We ran r2SCAN meta-GGA on a complex of a Ga vacancy and added H near the a-SiO2/a-InGaZnO4 heterointerface (2.6 Å into the a-InGaZnO4 from interface 1) (remark: one site in one model; shallow levels aren't counted; includes a wider rearrangement of the stack) and found that its thermodynamically stable charge state with E_F at the valence band maximum of amorphous InGaZnO4 is 2 e and its stable charge q with the Fermi energy at the amorphous InGaZnO4 conduction-band edge is -2 e.